crystal  case  theory  remark  result
dissociation of adsorbed SiHCl3 into SiHCl2* and Cl* on the Ni/Si-terminated (111) surface of NiSi at a Cl precoverage of 6.9 nm⁻²  slab cell with a surface area of 1.16 nm²  rev-vdW-DF2  not checked against measurements; the layer rearranges into a higher form than its reference, and a lower one may exist  reaction energy for separately adsorbed reactants and products 0.28 eV
amorphous Ga-Zn oxide (Ga:Zn = 1:5)  O atom (bonded to 1 Ga and 2 Zn; 2.69 Å from the defect) at an O vacancy (charge +2; the missing O was bonded to 2 Ga and 1 Zn; nearest metals Ga at 1.9 Å, Zn at 2.2 Å, Zn at 3.3 Å, Zn at 3.5 Å and Zn at 3.5 Å)  HSE06 on r²SCAN geometries  such values missed their lab check; a learned potential made the glass; includes a lasting rearrangement of the glass  oxygen-17 quadrupolar coupling C_Q 5.37 MHz
the transition state of the gas-phase protolysis WO2Cl2 + HN(CH3)2 → WO2(N(CH3)2)Cl + HCl  singlet path  ωB97X-D3(BJ)  -  d(W–Cl) of the breaking bond 3.07 Å; Mayer bond order of the breaking W–Cl bond 0.24; d(H–N) of the breaking bond 1.49 Å; Mayer bond order of the breaking H–N bond 0.20; interatomic distance R(W-N) of the incipient bond 2.01 Å; Mayer bond order of the developing tungsten–nitrogen bond 0.87
fluorinated wurtzite ZnO(10-10) with 11.9 F/nm²  ligand transfer F* + BI3 → I* + BFI2, which hands I to a top Zn atom (originally bonded to 4 F and 1 O), 1.34 nm² slab cell  r²SCAN+rVV10  this method missed its lab check on barriers; a higher saddle may lie on the way; the product has a lower form; the surface is metastable, as it has a lower form  overall barrier height with desorption, max(E_j − E_i) for state j after state i 0.78 eV
the reaction AlH2(acac)* → AlH(acac)* + H* on Al-terminated Ni2Al3(10-11)  acac: acetylacetonate  r²SCAN+rVV10//rev-vdW-DF2  this method puts whole depositions too far uphill; a bond is so stretched that an adsorbate may be little more than its pieces  reaction energy for separately adsorbed reactants and products 0.06 eV
amorphous phase of In-Ga-Zn-O with 10:1:1 cation stoichiometry  O atom (bonded to 2 In and 1 Zn; 2.78 Å from the defect) at an O vacancy holding two H (charge 0; as two H on metals; the missing O was bonded to 2 Ga and 1 Zn; nearest metals Ga at 1.6 Å, Ga at 2.1 Å, Zn at 2.1 Å, Ga at 3.2 Å and In at 3.5 Å)  r²SCAN  not checked against measurements; a learned potential made the glass; includes a lasting rearrangement of the glass; with the core hole its sign may differ  O 1s BE shift (initial state only) vs. mean O BE of the defect-free film -0.37 eV; initial-state oxygen 1s core-electron binding energy minus that of the same atom without the defect 0.40 eV
amorphous phase of Zr2Al2O7  reaction Zr-O + HBr → Zr-Br + H-O of one molecule with one Zr-O bond, at one typical 2.19 Å bond of the attacked ZrO7 unit, leaving-group O attached to 1 Al and 3 Zr, its other bonds at 101°, 105° and 114° to this one  r²SCAN on r²SCAN+rVV10 geometries  the same calculation in r2SCAN+rVV10 missed its lab check on reaction energies; a learned potential made the glass; other bonds change too; the search is unsure in glasses with a metal; the attacked bond doesn't fully break  reaction energy ΔE referenced to the isolated molecule and the bare glass, negative if favorable 3.81 eV
amorphous In-Ga oxide (In:Ga = 1:2)  In atom (bonded to 5 O at 2.04 to 2.34 Å), defect-free, quenched sample 7  HSE06 on r²SCAN geometries  such values missed their lab check, which had only other elements; a learned potential made the glass  ¹¹⁵In quadrupolar coupling constant C_Q -304 MHz
reactant complex of the gas-phase reaction Al(CH3CH(CH3)O)(CH3)2 + SiCl(OSiH3)3 → Al(CH3CH(CH3)O)(CH3)Cl + Si(CH3)(OSiH3)3  singlet; second reactant: a molecular model of a chloride; surface modeled: silica  ωB97X-D3(BJ)  -  Al–C separation for the bond that undergoes scission in the reaction 1.95 Å; Mayer bond order for the aluminum–carbon bond that undergoes cleavage in the reaction 1.15; Si–Cl separation for the bond that undergoes scission in the reaction 2.03 Å; Mayer bond order for the silicon–chlorine bond that undergoes cleavage in the reaction 1.20; Al-Cl bond distance (bond that forms during the reaction) 4.41 Å; bond order (Mayer) of the Al–Cl bond formed on going from reactants to products 0.00
In-Ga-O in the amorphous phase (In:Ga at. ratio 1:5)  Ga atom (bonded to 4 O; 1.91 Å from the defect) at an O vacancy (charge +2; the missing O was bonded to 3 Ga; nearest metals Ga at 1.9 Å, Ga at 1.9 Å, Ga at 2.0 Å, Ga at 3.5 Å and Ga at 3.6 Å)  r²SCAN  such values missed their lab check; a learned potential made the glass  ⁷¹Ga quadrupole coupling constant (C_Q) -17.5 MHz; EFG tensor asymmetry 0.64
TS of the gas-phase ligand exchange Nb(CH3)3Cl2 + SiH3N(CH3)2 → Nb(N(CH3)2)(CH3)3Cl + SiH3Cl  singlet-state reaction  ωB97X-D3(BJ)  -  d(Nb–Cl) of the breaking bond 2.81 Å; Mayer bond order of the breaking Nb–Cl bond 0.38; d(Si–N) of the breaking bond 2.33 Å; Mayer bond order of the breaking Si–N bond 0.30; interatomic distance R(Nb-N) of the incipient bond 2.03 Å; Mayer bond order of the developing niobium–nitrogen bond 0.74
hydroxylated monoclinic HfO2(-111), with 2.3 terminal OH and 2.3 bridging OH per nm², after adding 6.1 HF per nm²  one impact of a neutral 25 eV Ar atom, along the normal, aimed 0.1 Å from the highest Hf atom, closest distance of the line 1.56 Å to H 0.9 Å above the top and 1.62 Å to H 0.8 Å above the top, with the slab at 0 K, depths taken from the host's highest atom, positive beneath, negative above  r²SCAN molecular dynamics  the total energy wasn't well conserved; one trajectory, not a mean  projectile kinetic energy E_k at time 42.8 fs 3.80 eV; projectile kinetic energy E_k at time 58.7 fs 2.42 eV; projectile kinetic energy E_k at time 96.1 fs 2.09 eV; projectile kinetic energy E_k at time 160.9 fs 0.97 eV; projectile kinetic energy E_k at time 282.1 fs 0.13 eV; projectile kinetic energy E_k at time 362.7 fs 0.12 eV